First-principles data

With DD-RSH-CAM, we obtain for P on Sb's site in Al8SbAs7 (space group F-43m) (an ordered alloy) an only thermodynamically stable charge state of 0.00 e. Calculations on polar orthorhombic HfO2 (space group 29) with a cation-site Ti fraction of 6.25% ((111) film at -2% biaxial strain, one quasi-random Hf30Ti2O64 cell, uniform polarization reversal through the tetragonal structure) with r2SCAN+rVV10 (remark: this method missed its lab check; real films switch at far lower fields) yield an intrinsic coercive field from the maximum slope of the switching path, forward of 13.7 MV/cm and an intrinsic coercive field from max. dE/dP along the path, backward switching of 12.0 MV/cm. Calculations on the reaction Al(C2H5)2* + F* + Zn(C2H5)2(g) → Al(C2H5)3* + ZnF(C2H5)(g) at a top Al atom (originally bonded to 6 F) on α-AlF3(01-12) at its sixfold-coordinated site (1.92 nm² cell) with rev-vdW-DF2//r2SCAN+rVV10 (remark: not checked against measurements; a state may be metastable) yield a ΔE of ligand uptake of 1.69 eV. Calculations on the complex formed by a substitutional Zr impurity at the Hf site and a substitutional S impurity at the O site in baddeleyite-type HfO2 (in its lowest form at each charge) with DFT-r2SCAN (remark: the supercell may bias an open shell's anisotropy; not checked against measurements) yield a lowest of the three principal elastic dipole components, charge -1, Fermi level pinned to the VBM (positive = lattice dilation) of 2.4 eV, a middle eigenvalue of the elastic dipole tensor, charge state -1, E_F at the valence band maximum (positive for lattice expansion) of 12.4 eV and an elastic dipole tensor, max. principal value (q = -1, E_F at VBM, > 0 for expansion) of 22.9 eV.